DFT results

| Compound | Space group | System | Method | Remark | Result |
|---|---|---|---|---|---|
| RuB | P63/mmc, #194 | - | HSEsol | - | density of states within about 0.2 eV of the Fermi level 0.500 states/eV per atom; mean Fermi velocity 5.593 10⁵ m/s |
| CaOF | C2/m, #12 | - | LMBJ | doubtful | hole mass (harmonic mean over directions) 4.726 m_e |
| ordered Ta2W0.5Mo0.5 | Amm2, #38 | - | r²SCAN | - | density of states within about 0.4 eV of the Fermi level 0.852 states/eV per atom; highest zone-centre vibration of the computed cell 215.1 cm⁻¹; energy of mixing from W5Mo and Ta5Mo in the Cmmm structure -66.39 meV/atom |
| TaNbRu | Fmmm | - | DFT-LDA | doubtful: it includes the strain energy of another functional's geometry | energy of formation -0.05 eV/atom |
| Zr2PtS6 | P-3m1 | - | TASK | - | hole mass (harmonic mean over directions) 1.230 m_e |
| ScSbO3 | R3m, #160 | - | PBE0 | - | theoretical band gap 5.37 eV |
| ZnAu2SiS4 | I-4, #82 | - | MACE-MPA-0 (machine-learned potential) | - | lowest optical phonon at the zone centre (negative if imaginary) -29.49 cm⁻¹ |
| Sc2InYTe2 | P4mm, #99 | - | AM05 | - | density of states within about 0.4 eV of the Fermi level 0.881 states/eV per atom |
| PtRh2 | P-3m1 | on the lattice of PtPd2 | OFR2 | - | density of states within about 0.2 eV of the Fermi level 1.699 states/eV per atom; mean Fermi velocity 3.758 10⁵ m/s |
| Al3RhRu3Ta | Amm2, #38 | - | BLYP | - | density of states within about 0.2 eV of the Fermi level 0.320 states/eV per atom |
| Sc6AsP2S3 | C2/m, #12 | - | GGA-PBEsol | - | bulk modulus 102 GPa |
| CoZr2 | I4/mcm, #140 | - | PBEsol+DMFT | - | largest lasting moment of a d shell in the paramagnet 0.170 μB; largest instantaneous moment of a d shell 1.443 μB; mass enhancement of the quasiparticles 1.131 |
| Al5InAsSb5 | P3m1, #156 | ε_biax = +3% in the (11-20) plane, all other strains zero | TM | - | energy relative to the unstrained cell 20.56 meV/atom; mean in-plane stress, positive in tension 3.609 GPa |
| NbTaCTe2 | C2/m, #12 | - | DFT-LDA | - | volume 19.2 Å³/atom |
| Ag4CaSb2 | R-3m | - | PET-OMat-S (machine-learned potential) | - | volume 22.7 Å³/atom |
| RbO2Cl | Cmcm, #63 | keeping the KO2Cl lattice | DFT-LDA | - | mean electronic relative permittivity 2.818; long-wavelength refractive index (mean over directions) 1.679 |